Simulation summary

* unpassivated (110) face of rutile-structured SnO₂, ordered monolayer of the thiol C11H24S (R-SH → RS* + H*, R = undecyl, H* on a surface anion), 3.11 × 10¹⁴ molecules/cm², 2 per cell: r²SCAN+rVV10 on rev-vdW-DF2 geometries (remark: this kind of calculation missed its lab check; sensitive to the slab's thickness; such changes were mostly too negative) change in work function after coating, taken as the vacuum-level step with band bending neglected -1.38 eV
* Co(0001) (clean surface), ordered monolayer of the carboxylic acid C12H25NO2 (R-COOH → RCOO* + ½ H2, R = 11-aminoundecyl), 5.44 × 10¹⁴ molecules/cm², 2 per cell: BEEF-vdW on rev-vdW-DF2 geometries (remark: this kind of calculation missed its lab check; such changes were mostly too negative) change in work function after coating (Δφ) -2.12 eV
* Ir(111) (clean surface), ordered monolayer of the sulfonic acid C12H26O3S (R-SO3H → RSO3* + ½ H2, R = dodecyl), 5.24 × 10¹⁴ molecules/cm², 1 per cell: rev-vdW-DF2 (remark: this kind of calculation missed its lab check; such changes were mostly too negative) change in work function after coating (Δφ) -3.49 eV
* Pt(111) (clean surface), ordered monolayer of the alcohol C4H10O (R-OH → RO* + ½ H2, R = butyl), 5 × 10¹⁴ molecules/cm², 1 per cell: BEEF-vdW on rev-vdW-DF2 geometries (remark: this kind of calculation missed its lab check; such changes were mostly too negative) change in work function after coating (Δφ) -1.08 eV